First-principles data

compound; space group; system; functional; remark; E_f [eV]
ordered Cd0.75Zn0.25Se0.75Te0.25; Pmm2; Vac(Cd) (q = 0) (site 3 of 3), 32-atom supercell, elemental reference states; PBEsol; -; 3.06
OsTlO3; R-3; Tl(Os) (q = 0), 40-atom supercell, elemental reference states; LDA; doubtful: it includes the strain energy of another functional's geometry; 1.26
IrGe2; Fm-3m; Vac(Ge) (q = 0), 24-atom supercell, Ge-rich conditions; mBEEF; doubtful: it includes the strain energy of another functional's geometry; 1.96
Ca3Pt6PdB2; C2/m; Vac(Pt) (q = 0) (12-fold site), 36-atom supercell, elemental reference states; PET-MAD-S 1.6 (machine-learned potential); -; 2.29
CsCu4Se3; P4/mmm; neutral Se vacancy (8-fold site), 32-atom cell, from the pure elements; r²SCAN; -; 1.52
Sc5TiAs6; C2/m; neutral As interstitial, 36-atom cell, from the pure elements; PBEsol; doubtful: the cell isn't fully relaxed; 3.98
NaAsS2; Cc; As(Na) (q = 0), 32-atom supercell, elemental reference states; r²SCAN; -; 3.80
HfNiP; Pnma; neutral Ni vacancy, 24-atom cell, from the pure elements; AM05; doubtful: it includes the strain energy of another functional's geometry; 1.38
Ge11Si; P31m; Li(i) (q = 0), 72-atom supercell, Ge-rich conditions; r²SCAN; -; 0.18
SnSi6; C2/m; Vac(Sn) (q = 0), 42-atom supercell, Sn-rich conditions; PBEsol; doubtful; 2.79
Ti5Ru6Sb; Immm; Vac(Ru) (q = 0) (next to 6 Ru, 2 Sb and 6 Ti), 24-atom supercell, elemental reference states; MACE-MPA-0 (machine-learned potential); -; 1.62
Si11C; Pmm2; Vac(Si) (q = 0) (site 3 of 7), 48-atom supercell, Si-rich conditions; MACE-MPA-0 (machine-learned potential); doubtful; 1.80
NiAgS4; P2/c; Ni(Ag) (q = 0), 24-atom supercell, elemental reference states; vdW-DF-cx; doubtful: it includes the strain energy of another functional's geometry; -0.01
TiSiC2; P-4m2; Vac(C) (q = 0) (next to 2 Si and 2 Ti), 32-atom supercell, elemental reference states; PBEsol; -; 1.38
Ba4Ga3Ge; Pmm2; neutral Ga vacancy (site 2 of 3), 32-atom cell, from the pure elements; SevenNet-0 (machine-learned potential); -; 0.82
Al5PSb4; Imm2; neutral Sb-on-Al antisite (next to 2 P and 2 Sb), 70-atom cell, from the pure elements; PET-MAD-S 1.6 (machine-learned potential); -; 1.52